Relaxed structures from a DFT study of P on B's site at the As core of the 30° Shockley partial in BAs (F-43m)

They can include metastable forms and reference structures, such as a clean host or a free molecule. Learned potentials proposed many of the starting structures, and made any amorphous part.

The defect in the dipole's cell (As288B287P), relaxed in r2SCAN:
576
Lattice="18.0959 -16.6167 0.8433 17.1672 16.6167 -0.6945 0 0 13.5337" pbc="T T T"
As 10.553 7.945 -0.277
B 12.528 8.631 -0.175
B 24.257 8.639 -0.199
B 14.574 3.096 -0.079
B 20.449 3.111 -0.051
As 14.525 5.171 -0.126
As 20.401 5.178 -0.094
B 16.483 5.861 -0.098
B 22.339 5.877 -0.134
As 16.463 7.934 -0.106
As 22.318 7.937 -0.139
B 18.419 8.621 -0.096
As 12.544 10.717 -0.149
As 18.42 10.692 -0.067
B 14.521 11.396 -0.082
B 20.37 11.38 -0.079
As 18.515 2.413 -0.03
As 14.567 13.472 -0.011
As 20.385 13.45 -0.013
B 16.54 14.166 0.02
As 10.874 -0.457 0.136
B 10.938 -2.517 0.25
B 22.66 -2.407 0.217
B 9.047 -5.304 0.428
As 9.039 -3.286 0.449
As 26.689 -3.018 0.418
As 7.084 -5.937 0.519
B 26.684 -5.131 0.466
B 5.151 -2.473 0.649
B 28.707 -2.375 0.775
As 5.139 -0.366 0.83
B 3.275 0.356 0.875
As 34.761 -0.356 0.985
B 32.848 0.352 1.026
As 3.522 2.435 1.023
B 5.533 3.114 1.096
As 28.853 -0.295 1.159
As 5.585 5.19 1.16
B 29.114 3.187 1.3
As 29.139 5.235 1.328
B 7.574 5.85 1.31
B 25.253 5.913 1.449
B 9.566 8.657 1.381
As 9.628 2.342 1.468
As 27.181 2.525 1.489
B 11.594 3.074 1.539
As 11.558 5.158 1.479
As 23.324 5.195 1.544
B 13.526 5.858 1.546
As 13.514 7.939 1.534
As 25.24 7.96 1.461
As 15.574 2.408 1.641
As 21.44 2.422 1.64
B 17.52 3.102 1.646
B 23.363 3.129 1.582
As 17.471 5.172 1.603
B 19.418 5.863 1.598
As 19.395 7.929 1.591
B 15.48 8.625 1.582
B 21.341 8.618 1.566
As 15.49 10.701 1.612
As 21.335 10.678 1.592
B 17.452 11.39 1.635
As 19.61 -0.349 1.748
As 25.402 -0.293 1.75
B 15.675 0.338 1.74
B 21.54 0.35 1.721
As 17.485 13.464 1.703
B 19.438 14.161 1.704
As 13.738 -0.37 1.765
B 9.849 0.283 1.791
As 15.786 -14.174 1.86
B 17.744 -13.474 1.852
As 17.795 -11.403 1.91
B 19.758 -10.712 1.926
As 19.779 -8.638 1.947
B 15.868 -7.946 1.944
As 15.856 -5.879 1.928
B 17.802 -5.186 1.916
As 11.919 -3.163 1.95
As 17.76 -3.115 1.862
B 13.84 -2.44 1.87
B 19.704 -2.421 1.86
B 13.915 -10.698 1.961
As 13.922 -8.637 1.978
B 21.744 -7.95 1.988
As 21.74 -5.872 1.968
B 11.95 -5.224 1.992
B 23.702 -5.173 2.029
As 23.671 -3.093 1.959
B 25.622 -2.357 2.018
As 8.01 -0.6 1.956
As 25.693 -8.664 2.13
B 10.026 -7.985 2.088
As 10.018 -5.941 2.102
As 27.678 -5.857 2.202
B 6.109 -5.26 2.238
B 8.057 -2.606 2.162
B 27.169 0.572 2.175
As 6.109 -3.21 2.289
B 29.663 -5.195 2.374
As 29.704 -3.114 2.452
B 31.706 -2.442 2.532
As 2.338 -0.361 2.542
B 6.261 0.32 2.501
B 0.433 0.35 2.575
As 31.899 -0.355 2.704
B 30.024 0.35 2.781
As 6.53 2.386 2.785
As 30.078 2.454 2.933
As 8.573 5.131 3.042
B 28.17 5.922 3.043
B 8.564 3.019 3.071
B 26.21 3.288 3.142
As 26.209 5.292 3.138
B 10.551 5.847 3.136
As 10.552 7.947 3.108
B 22.345 5.874 3.248
As 22.322 7.935 3.244
B 12.527 8.634 3.211
B 24.266 8.625 3.184
As 12.541 10.72 3.238
As 12.618 2.394 3.28
As 18.519 2.413 3.349
As 24.329 2.459 3.277
B 14.573 3.098 3.309
B 20.455 3.108 3.329
As 14.525 5.172 3.258
As 20.406 5.176 3.288
B 16.482 5.862 3.285
As 16.464 7.935 3.277
B 18.42 8.623 3.287
As 18.424 10.695 3.315
B 14.517 11.397 3.306
B 20.377 11.384 3.302
As 16.686 -0.354 3.441
As 22.485 -0.336 3.45
B 12.744 0.325 3.448
B 18.62 0.342 3.428
B 24.367 0.369 3.387
As 14.558 13.473 3.382
As 20.403 13.457 3.363
B 16.529 14.166 3.412
As 18.688 -14.176 3.537
B 16.769 -2.425 3.538
As 10.816 -0.405 3.521
B 14.845 -13.465 3.58
B 20.664 -13.474 3.563
As 14.879 -11.397 3.632
As 20.726 -11.403 3.622
B 16.829 -10.707 3.612
As 16.844 -8.638 3.632
B 18.798 -7.947 3.634
As 18.789 -5.876 3.617
B 14.874 -5.193 3.619
B 20.743 -5.186 3.638
As 14.834 -3.125 3.565
As 20.702 -3.114 3.578
B 10.925 -2.474 3.64
B 22.647 -2.407 3.603
B 22.704 -10.721 3.681
As 22.731 -8.639 3.698
B 12.948 -7.955 3.683
As 12.937 -5.896 3.671
As 11.007 -8.652 3.755
B 24.706 -7.954 3.789
As 24.714 -5.856 3.755
B 9.037 -5.26 3.818
B 26.689 -5.139 3.846
As 9.019 -3.208 3.835
As 26.703 -3.032 3.795
As 7.089 -5.937 3.902
B 5.187 -2.475 4.023
B 27.229 0.567 3.999
B 28.735 -2.392 4.137
As 5.282 -0.386 4.165
B 3.369 0.344 4.222
As 34.729 -0.356 4.403
As 28.984 -0.319 4.42
B 32.813 0.351 4.445
As 3.543 2.43 4.397
B 5.545 3.11 4.468
As 5.592 5.19 4.537
As 27.213 2.516 4.721
B 29.133 3.195 4.652
As 29.145 5.239 4.704
B 7.579 5.852 4.688
B 9.565 8.661 4.766
As 9.619 2.351 4.859
B 11.595 3.079 4.924
As 11.559 5.162 4.863
As 23.322 5.198 4.936
B 13.528 5.86 4.929
B 25.252 5.917 4.863
As 13.517 7.94 4.916
As 25.242 7.964 4.865
B 21.343 8.62 4.948
As 25.527 -0.279 5.01
As 15.587 2.412 5.021
As 21.437 2.423 5.031
B 17.529 3.105 5.027
B 23.359 3.132 4.973
As 17.476 5.175 4.985
B 19.422 5.865 4.979
As 19.398 7.932 4.973
B 15.483 8.626 4.964
As 15.495 10.701 4.994
As 21.339 10.682 4.975
B 17.458 11.391 5.017
As 13.781 -0.363 5.131
As 19.606 -0.349 5.143
B 15.704 0.341 5.114
B 21.525 0.35 5.125
As 17.497 13.464 5.082
B 19.455 14.162 5.079
B 17.737 -13.472 5.244
As 17.762 -3.117 5.243
B 13.852 -2.436 5.249
B 19.703 -2.421 5.245
B 9.785 0.295 5.195
As 15.778 -14.173 5.254
As 17.792 -11.401 5.297
B 13.919 -10.697 5.342
B 19.755 -10.709 5.313
As 19.779 -8.635 5.332
B 15.87 -7.946 5.328
As 15.858 -5.88 5.311
B 17.803 -5.187 5.298
As 11.927 -3.151 5.317
As 23.684 -3.081 5.336
As 13.925 -8.638 5.361
B 21.744 -7.945 5.373
As 21.743 -5.866 5.351
B 11.954 -5.218 5.369
B 23.709 -5.165 5.409
B 25.647 -2.344 5.381
As 25.694 -8.663 5.513
B 10.029 -7.985 5.466
As 10.024 -5.942 5.471
As 27.674 -5.854 5.589
B 6.114 -5.257 5.621
B 8.044 -2.564 5.573
As 6.114 -3.207 5.676
B 29.657 -5.188 5.764
As 29.69 -3.103 5.848
B 31.685 -2.434 5.925
As 8.035 -0.555 5.896
As 2.392 -0.36 5.897
B 0.479 0.35 5.939
B 6.226 0.333 5.883
As 31.796 -0.342 6.121
B 29.85 0.384 6.205
As 6.524 2.397 6.169
As 30.028 2.466 6.324
As 8.574 5.142 6.426
B 28.176 5.912 6.427
B 8.569 3.036 6.456
B 26.27 3.12 6.514
As 26.244 5.203 6.515
B 10.554 5.854 6.518
As 10.555 7.951 6.49
As 14.534 5.179 6.64
B 22.342 5.88 6.632
As 22.322 7.942 6.628
B 12.53 8.636 6.592
B 24.262 8.644 6.567
As 12.546 10.719 6.617
B 24.516 0.382 6.736
As 12.641 2.404 6.654
As 18.522 2.415 6.732
As 24.351 2.443 6.653
B 14.59 3.108 6.689
B 20.453 3.113 6.713
As 20.405 5.181 6.672
B 16.49 5.868 6.668
As 16.469 7.939 6.66
B 18.424 8.627 6.67
As 18.427 10.698 6.699
B 14.522 11.398 6.685
B 20.379 11.386 6.686
As 20.403 13.457 6.747
As 16.707 -0.353 6.815
As 22.565 -0.336 6.812
B 12.822 0.335 6.803
B 18.623 0.343 6.808
As 14.567 13.473 6.757
B 16.541 14.167 6.787
As 18.703 -14.176 6.915
B 20.677 -13.476 6.939
As 14.842 -3.126 6.945
B 16.776 -2.425 6.919
As 10.921 -0.388 6.855
B 14.821 -13.471 6.969
As 14.871 -11.4 7.018
As 20.731 -11.404 7.002
B 16.825 -10.709 6.998
As 16.843 -8.638 7.016
B 18.798 -7.946 7.019
As 18.791 -5.874 7.001
B 14.876 -5.194 7.001
B 20.746 -5.182 7.022
As 20.708 -3.108 6.96
B 10.949 -2.473 7.011
B 22.66 -2.406 6.983
B 22.708 -10.723 7.061
As 11.002 -8.648 7.142
As 22.732 -8.639 7.079
B 12.947 -7.957 7.065
As 12.937 -5.897 7.051
As 24.711 -5.851 7.138
B 24.705 -7.949 7.169
B 9.056 -5.291 7.188
B 26.683 -5.13 7.232
As 9.056 -3.268 7.192
As 26.688 -3.017 7.185
As 7.094 -5.929 7.284
B 5.179 -2.469 7.403
B 28.706 -2.374 7.543
As 5.236 -0.369 7.548
B 3.344 0.351 7.619
As 34.761 -0.355 7.756
B 32.848 0.353 7.796
As 3.541 2.436 7.783
As 28.85 -0.294 7.927
B 5.546 3.115 7.854
As 5.591 5.194 7.921
B 29.113 3.187 8.068
As 29.139 5.235 8.097
B 7.575 5.867 8.065
B 9.567 8.663 8.146
As 9.664 2.379 8.226
As 11.574 5.178 8.242
B 25.255 5.92 8.217
As 25.243 7.969 8.229
As 27.18 2.525 8.258
B 11.625 3.102 8.301
B 23.364 3.132 8.349
As 23.326 5.199 8.311
B 13.538 5.872 8.311
As 13.521 7.948 8.3
B 15.487 8.632 8.348
B 21.349 8.628 8.332
As 15.599 2.416 8.403
As 21.441 2.424 8.407
B 17.536 3.111 8.412
As 17.481 5.18 8.369
B 19.426 5.87 8.364
As 19.402 7.938 8.358
As 15.495 10.707 8.378
As 21.347 10.691 8.358
B 17.458 11.394 8.401
As 13.849 -0.358 8.49
As 19.613 -0.348 8.514
As 25.4 -0.293 8.518
B 9.953 0.33 8.496
B 15.749 0.344 8.484
B 21.542 0.351 8.488
As 17.496 13.468 8.466
B 19.454 14.163 8.464
As 15.786 -14.173 8.628
B 17.744 -13.473 8.62
As 17.765 -3.115 8.626
B 13.867 -2.432 8.628
B 19.707 -2.42 8.626
As 8.131 -0.539 8.588
As 17.795 -11.402 8.678
B 13.915 -10.698 8.729
B 19.758 -10.711 8.694
As 13.923 -8.637 8.745
As 19.779 -8.636 8.715
B 15.869 -7.945 8.712
As 15.859 -5.879 8.695
As 21.74 -5.87 8.735
B 17.804 -5.185 8.682
As 11.94 -3.155 8.693
As 23.67 -3.092 8.726
B 21.744 -7.948 8.755
B 11.961 -5.216 8.75
B 23.702 -5.172 8.796
B 25.621 -2.357 8.785
As 25.693 -8.653 8.893
B 10.025 -7.966 8.86
As 10.02 -5.91 8.874
B 8.08 -2.544 8.884
B 27.167 0.572 8.943
As 27.678 -5.853 8.969
B 6.125 -5.241 9.001
As 6.138 -3.188 9.046
B 29.664 -5.193 9.141
As 29.704 -3.113 9.219
B 6.36 0.324 9.222
B 31.707 -2.441 9.299
As 2.378 -0.359 9.29
B 0.459 0.349 9.331
As 31.897 -0.355 9.471
B 30.023 0.35 9.548
As 6.546 2.395 9.54
As 30.078 2.453 9.7
B 8.563 3.066 9.8
As 8.574 5.166 9.794
B 28.169 5.928 9.81
B 26.209 3.291 9.909
As 26.209 5.295 9.905
B 10.558 5.86 9.896
As 10.556 7.957 9.873
As 12.661 2.414 10.03
As 24.328 2.461 10.045
As 14.54 5.185 10.022
B 22.349 5.881 10.015
As 16.47 7.942 10.043
As 22.327 7.946 10.011
B 12.531 8.639 9.977
B 24.274 8.643 9.951
As 12.544 10.724 10.004
As 11.077 -0.381 10.078
B 12.918 0.356 10.147
As 18.525 2.416 10.118
B 14.601 3.118 10.072
B 20.459 3.112 10.097
As 20.41 5.182 10.056
B 16.493 5.872 10.051
B 18.425 8.629 10.053
As 18.429 10.7 10.081
B 14.52 11.4 10.072
B 20.383 11.389 10.067
As 14.562 13.475 10.146
As 20.414 13.461 10.127
As 16.703 -0.351 10.211
As 22.482 -0.335 10.22
B 18.631 0.345 10.2
B 24.364 0.37 10.156
B 16.535 14.167 10.175
As 18.696 -14.176 10.299
B 14.845 -13.464 10.347
B 20.672 -13.477 10.324
As 14.845 -3.123 10.329
As 20.7 -3.113 10.347
B 16.778 -2.423 10.305
As 14.88 -11.396 10.4
As 20.73 -11.404 10.386
B 16.83 -10.706 10.38
B 22.707 -10.722 10.445
As 16.844 -8.636 10.399
B 12.949 -7.951 10.449
B 18.798 -7.946 10.402
As 12.94 -5.891 10.435
As 18.789 -5.875 10.385
B 14.878 -5.191 10.385
B 20.742 -5.184 10.407
B 10.974 -2.44 10.375
B 22.646 -2.406 10.371
As 11.006 -8.644 10.521
As 22.732 -8.639 10.464
As 24.713 -5.854 10.522
B 24.706 -7.951 10.555
B 9.038 -5.189 10.589
B 26.689 -5.137 10.614
As 9.023 -3.095 10.612
As 26.703 -3.031 10.563
As 7.098 -5.91 10.67
B 5.203 -2.475 10.784
B 27.227 0.567 10.767
B 28.734 -2.392 10.904
As 5.335 -0.391 10.911
B 3.407 0.34 10.971
As 34.741 -0.355 11.159
As 28.983 -0.318 11.187
B 32.821 0.351 11.206
As 3.55 2.428 11.157
B 5.547 3.109 11.228
As 5.594 5.189 11.301
B 29.133 3.195 11.417
As 27.213 2.516 11.487
As 29.146 5.24 11.468
B 7.579 5.856 11.453
B 9.566 8.661 11.533
As 9.602 2.468 11.575
As 11.563 5.168 11.624
B 25.253 5.921 11.628
As 25.242 7.97 11.631
P 9.574 0.162 11.72
B 11.614 3.077 11.68
B 23.358 3.133 11.74
As 23.323 5.2 11.703
B 13.534 5.862 11.694
B 19.422 5.866 11.747
As 13.518 7.941 11.683
As 19.397 7.932 11.74
B 15.485 8.627 11.731
B 21.342 8.621 11.716
As 21.334 10.681 11.744
As 25.526 -0.279 11.777
As 15.589 2.413 11.791
As 21.436 2.424 11.8
B 17.53 3.106 11.797
As 17.476 5.176 11.753
As 15.495 10.702 11.76
B 17.458 11.391 11.783
As 17.498 13.465 11.847
B 19.456 14.161 11.844
As 13.796 -0.365 11.897
As 19.6 -0.348 11.92
B 15.712 0.342 11.89
B 21.521 0.351 11.898
As 15.78 -14.174 12.018
B 17.741 -13.473 12.008
As 17.76 -3.115 12.015
B 13.861 -2.436 12.013
B 19.701 -2.42 12.015
As 17.794 -11.402 12.062
B 13.918 -10.695 12.108
B 19.757 -10.71 12.078
As 13.924 -8.635 12.128
As 19.78 -8.635 12.099
B 15.869 -7.944 12.095
B 21.745 -7.946 12.139
As 15.857 -5.877 12.08
As 21.744 -5.867 12.118
B 11.956 -5.21 12.131
B 17.802 -5.185 12.068
As 11.937 -3.143 12.075
As 23.683 -3.081 12.104
B 25.647 -2.344 12.149
B 10.026 -7.971 12.228
As 10.02 -5.919 12.234
B 23.709 -5.166 12.178
As 25.694 -8.66 12.28
As 27.675 -5.853 12.356
B 6.106 -5.257 12.391
B 8.009 -2.535 12.406
B 29.658 -5.188 12.531
As 6.097 -3.209 12.454
As 29.692 -3.103 12.614
B 31.688 -2.434 12.69
As 2.397 -0.361 12.653
B 0.483 0.349 12.694
B 6.112 0.337 12.711
As 31.8 -0.342 12.884
As 6.491 2.39 12.942
As 7.837 -0.569 13.046
B 29.853 0.384 12.969
As 30.029 2.466 13.089
B 8.546 3.013 13.23
As 8.565 5.135 13.194
B 28.176 5.912 13.189
B 26.271 3.12 13.28
As 26.243 5.203 13.28
B 10.55 5.843 13.285
As 12.616 2.389 13.424
As 24.351 2.443 13.42
B 24.516 0.382 13.504
As 16.678 -0.353 13.603
As 22.565 -0.336 13.58
B 12.771 0.318 13.553
B 18.604 0.342 13.589
As 18.704 -14.177 13.678
B 14.823 -13.471 13.734
B 20.677 -13.479 13.702
As 14.833 -3.123 13.718
As 20.707 -3.108 13.728
B 16.767 -2.425 13.692
As 14.871 -11.4 13.784
As 20.733 -11.406 13.767
B 16.825 -10.709 13.763
B 22.709 -10.726 13.828
As 16.843 -8.638 13.783
As 22.733 -8.641 13.846
B 12.945 -7.954 13.831
B 18.798 -7.946 13.785
As 12.932 -5.891 13.819
As 18.79 -5.874 13.768
B 14.872 -5.192 13.771
B 20.746 -5.182 13.789
As 11.001 -8.649 13.902
B 24.706 -7.952 13.939
As 24.712 -5.854 13.907
